{"compound": "tetragonal FeMn₃Ti₄", "space_group": "P4/mmm, #123", "method": "DFT-r2SCAN", "elastic modulus c11 [GPa]": 203, "elastic modulus c12 [GPa]": 39.5, "elastic modulus c13 [GPa]": 50.2, "elastic modulus c33 [GPa]": 208}
{"compound": "tetragonal O₄Rb₅Ru", "space_group": "P4/nmm, #129", "method": "r²SCAN+rVV10", "Bader volume averaged over Rb sites [Å³]": 34.1, "Bader volume averaged over Ru sites [Å³]": 24.9, "Bader volume averaged over O sites [Å³]": 16.5}